the aqueous oxidation of the Si-H bond of SiH(SiH3)2-H (a cluster model of silicon) by H2O2, 1 further explicit water, etchant at 1 mol/L, multistep oxidation / DLPNO-CCSD(T)/CBS//B3LYP-D4 plus ωB97M-V/SMD solvation (remark: this method missed its lab check) / Gibbs free energy barrier at 25 °C (largest rise from the reactants or any preceding minimum) 161.7 kJ mol⁻¹ / log10 of the per-bond transition state theory rate in s⁻¹ at 25 °C in 1 M etchant -15.5
HF2⁻-mediated Si–Sn bond scission in the SiGeSn model cluster SiH2(OH)-SnH3 in water, microsolvated by 3 extra waters, 1 mol/L etchant, associative route / r²SCAN-D4/SMD//B3LYP-D4 (remark: this method missed its lab check; rough, as its top isn't a saddle) / Gibbs free energy barrier at 25 °C (largest rise from the reactants or any preceding minimum) 46.7 kJ mol⁻¹ / log10 of the per-bond transition state theory rate in s⁻¹ at 25 °C in 1 M etchant 4.6
aqueous-phase reaction SiF3-OSiH3 + H2O (+ CH3COOH) breaking the Si-O bond (cluster model of SiO2), microsolvated by 3 extra waters, 1 mol/L etchant, associative route / r²SCAN-D4/SMD//B3LYP-D4 (remark: this method missed its lab check) / Gibbs free energy barrier at 25 °C (largest rise from the reactants or any preceding minimum) 26.1 kJ mol⁻¹ / log10 of the per-bond transition state theory rate in s⁻¹ at 25 °C in 1 M etchant 8.2
HF-mediated Si–O bond scission in the SiO2 model cluster Si(OH)2F-OSiH3 in water, 1 further explicit water, [etchant] = 1 M, associative path, not the lowest found / ωB97M-V/SMD//B3LYP-D4 (remark: this method missed its lab check; a structure keeps a stray imaginary mode) / Gibbs free energy barrier at 25 °C (largest rise from the reactants or any preceding minimum) 58.4 kJ mol⁻¹